According to r2SCAN+rVV10, β-thorium chloride (remark: has imaginary modes) has a most imaginary phonon frequency of -14 cm-1 and a highest phonon frequency of 320 cm-1.
According to r2SCAN+U, Ba3BiFe2O8 (space group P-3m1) (remark: has imaginary modes) has a most imaginary phonon frequency of -101 cm-1, a highest phonon frequency of 821 cm-1 and a highest longitudinal phonon frequency at gamma of 815 cm-1.
At the r2SCAN+U+rVV10 level, CsFeCl4 (space group Pnma) (remark: has imaginary modes) shows a most imaginary phonon frequency of -12 cm-1, a highest phonon frequency of 412 cm-1 and a highest longitudinal phonon frequency at gamma of 412 cm-1.
At the r2SCAN meta-GGA level, chalcopyrite CaGeN$_{2}$ (remark: has imaginary modes) shows a most imaginary phonon frequency of -39 cm-1, a highest phonon frequency of 822 cm-1 and a highest longitudinal phonon frequency at gamma of 822 cm-1.
According to r2SCAN meta-GGA, Na$_{8}$Si$_{7}$O$_{18}$ (space group R$\bar{3}$m) (remark: has imaginary modes) has a most imaginary phonon frequency of -68 cm-1, a highest phonon frequency of 1181 cm-1 and a highest longitudinal phonon frequency at gamma of 1181 cm-1.
At the r2SCAN meta-GGA level, Pb$_{6}$(Te$_{2}$O$_{6}$)(TeO$_{3}$)$_{2}$Br$_{4}$ (space group C2/m) (remark: has imaginary modes) shows a most imaginary phonon frequency of -19 cm-1, a highest phonon frequency of 759 cm-1 and a highest longitudinal phonon frequency at gamma of 759 cm-1.
At the r2SCAN meta-GGA level, the Hf-Ni-Al compound HfNiAl (space group P$\bar{6}$2m) (remark: has imaginary modes) shows a most imaginary phonon frequency of -36 cm-1 and a highest phonon frequency of 378 cm-1.
According to r2SCAN meta-GGA, PdP$_{2}$O$_{6}$ (space group C2/c) (remark: has imaginary modes) has a most imaginary phonon frequency of -19 cm-1, a highest phonon frequency of 1316 cm-1 and a highest longitudinal phonon frequency at gamma of 1305 cm-1.
According to r2SCAN+U, CaNi(SO$_{4}$)$_{2}$ (space group C2/m) (remark: has imaginary modes) has a most imaginary phonon frequency of -64 cm-1, a highest phonon frequency of 1276 cm-1 and a highest longitudinal phonon frequency at gamma of 1276 cm-1.
At the r2SCAN meta-GGA level, SrTe$_{2}$O$_{6}$ (space group P312) (remark: has imaginary modes) shows a most imaginary phonon frequency of -165 cm-1, a highest phonon frequency of 691 cm-1 and a highest longitudinal phonon frequency at gamma of 691 cm-1.
According to r2SCAN+rVV10, Ba$_{3}$InSe$_{4}$Cl (space group I4/mcm) (remark: has imaginary modes) has a most imaginary phonon frequency of -30 cm-1, a highest phonon frequency of 263 cm-1 and a highest longitudinal phonon frequency at gamma of 263 cm-1.
According to r2SCAN meta-GGA, ScInS$_{2}$ (scandium indium sulfide) (space group R$\bar{3}$m) (remark: has imaginary modes) has a most imaginary phonon frequency of -38 cm-1, a highest phonon frequency of 363 cm-1 and a highest longitudinal phonon frequency at gamma of 363 cm-1.
At the r2SCAN+U level, BaHoFe$_{2}$O$_{5}$ (barium holmium iron oxide) (space group Pmma) (remark: has imaginary modes) shows a most imaginary phonon frequency of -80 cm-1, a highest phonon frequency of 686 cm-1 and a highest longitudinal phonon frequency at gamma of 665 cm-1.
At the r2SCAN meta-GGA level, Fr2RbGdF6 (space group Fm-3m) (remark: has imaginary modes) shows a most imaginary phonon frequency of -60 cm-1 and a highest phonon frequency of 482 cm-1.
According to r2SCAN meta-GGA, ZnZrO3 (space group R-3c) (remark: has imaginary modes) has a most imaginary phonon frequency of -44 cm-1 and a highest phonon frequency of 730 cm-1.
At the r2SCAN meta-GGA level, Sr5Al2F16 (space group Ccce) (remark: has imaginary modes) shows a most imaginary phonon frequency of -18 cm-1, a highest phonon frequency of 685 cm-1 and a highest longitudinal phonon frequency at gamma of 685 cm-1.